{"compound": "RbNaZnS2", "space_group": "C2/c, No. 15", "method": "r2SCAN+rVV10 shifted to the HSE06 gap", "lowest photon energy with direct absorption coefficient α_dir ≥ 1 μm⁻¹ [eV]": 3.57, "calculated absorption onset relative to the band gap [eV]": 0.06, "lowest photon energy with direct absorption coefficient α_dir ≥ 10 μm⁻¹ [eV]": 4.65, "absorption coefficient at 589 nm from direct transitions [per μm]": 0.00, "limiting efficiency of a 0.5-micrometre-thick solar cell based on the direct absorption spectrum [%]": 1.0}
{"compound": "Ca2MgSn8", "space_group": "P4/mmm, No. 123", "method": "DFT (r2SCAN)", "Vzz(Ca) [×10²¹ V/m²]": 0.40, "η of the EFG at Ca": 0.00, "Ca quadrupolar coupling constant CQ (absolute value) [MHz]": 0.397, "highest nuclear quadrupole resonance frequency of calcium [MHz]": 0.085, "Vzz(Mg) [×10²¹ V/m²]": -0.18, "η of the EFG at Mg": 0.00}